DFT results

At the SevenNet-l3i5 (machine-learned potential) level, Y2Sc4In2PN (I4/mmm) (remark: doubtful: the cell and its end members may not have kept one structure) shows a ΔE_mix vs. P4/mmm YSc2InN and P4/mmm YSc2InP of -61.27 meV/atom.